We ran DD-PBE0 on HSE06 geometries on Pd on Al's site in wurtzite AlN [P63mc] (charge -2, spin 1/2, about Cs symmetry, nucleus: Al with 4 N at 1.89 Å, 5.04 Å from the atom with the most spin) (remark: the isotropic part lacks core polarization) and found that its isotropic ²⁷Al hyperfine coupling a is 10.4 MHz and its axial ²⁷Al hyperfine coupling b (A∥ = a + 2b) is 1.00 MHz.
When Ga on Al's site next to Hf on Al's site in θ-Al2O3 [C2/m] (charge 0, spin 1/2, on the Al site with 4 O at a mean 1.77 Å and the Al site with 6 O at a mean 1.93 Å, about C1 symmetry, nucleus: Al with 6 O at 1.79 to 2.01 Å, 3.06 Å from the atom with the most spin) is calculated with hybrid DFT (HSE06) (remark: this charge is never the stable one; the isotropic part lacks core polarization), the isotropic ²⁷Al hyperfine coupling a is 63.7 MHz and the axial ²⁷Al hyperfine coupling b (A∥ = a + 2b) is 2.32 MHz.